Simulation summary

CaIrSn2 in Cmcm / r²SCAN / density of states within about 0.2 eV of the Fermi energy 0.349 states/eV per atom
VCoFe6Pt2Ni6 in Cm / PBEsol (remark: doubtful) / mean V-site bond distance (CN = 12) 2.537 Å
TaSi5C6 in P-4m2 / LDA / density of states within about 0.4 eV of the Fermi energy 0.204 states/eV per atom
PtPd2Ni6 in C2/m / PBEsol / ρ 11.70 g/cm³ / mean nearest-neighbor separation 2.471 Å / cell parameter a 10.68 Å / b-axis length 3.644 Å / cell length c 5.821 Å / interaxial angle β in the conventional cell 107.7 degrees